DFT results

monoclinic Sr4CuTa3O12 [P21/c] | DFT-r2SCAN | magnetic moment per atom: 0.00 μB/atom
monoclinic Mn2AuTe6 [P21/c] | DFT-r2SCAN | ρ_calc: 7.15 g/cc | energy above the lowest-energy combination of other phases: 47 meV per atom | E_coh: 2.86 eV per atom | DOS at the Fermi level: 0.31 per eV per atom
monoclinic Cs4TlPb2BiF12 [P21/m] | DFT-HSE06 | enthalpy of formation: -2.49 eV per atom
monoclinic Cu2Ga2SeS3 [C2] | DFT-HSE06 | atomic volume: 19.7 Å³ per atom
β-UO2(OH)2 | r2SCAN+rVV10 | K0: 41 GPa
orthorhombic TiRhSi(101) [Pnma] | DFT-r2SCAN | specific surface energy: 2.22 J/m²
tetragonal Be2GaPN4 [I-4], spin-paired calculation | DFT-r2SCAN | atomic volume: 8.6 Å³ per atom
monoclinic SrLa3MgCoO8 [Cm] | r2SCAN+U | largest atomic magnetic moment: 1.71 μ_B | μ_0M_s: 0.12 T
rhombohedral Sr4Bi3F17 [R-3] | r2SCAN+rVV10 | ρ_calc: 6.42 g/cc | energy above the lowest-energy combination of other phases: -18 meV per atom | E_coh: 4.77 eV per atom
triclinic Ga5Cr(BO3)6 [P-1] | DFT-r2SCAN | modulus of rigidity: 119 GPa | Young's modulus of elasticity: 302 GPa
orthorhombic Fe2Ni6P [Cmmm] | DFT (LDA) | calculated bandgap energy: 0.00 eV
trigonal ScGeSe3(0001) [P-31m] | r2SCAN+rVV10 | specific surface energy: 0.14 J/m²
RhPt2Cu [Cmmm] | DFT-r2SCAN | ρ_calc: 16.46 g/cc | energy above the lowest-energy combination of other phases: -4 meV per atom | E_coh: 5.29 eV per atom | DOS at the Fermi level: 0.81 per eV per atom
Ni2AlSi [P21] | DFT-r2SCAN | enthalpy of formation: -0.57 eV per atom
cubic Ag3NbSe4 [P-43m] | DFT-HSE06 | calculated smallest direct band-gap energy Eg,dir: 2.57 eV | calculated electronic band gap Eg with SOC included: 2.14 eV
Li6Mg6In6Te17Se [P1] | HSEsol | calculated bandgap energy: 2.41 eV